Calculations on HgO [P63/mcm] with r²SCAN+rVV10 yield a net magnetic moment μ of 0.00 μ_B/atom.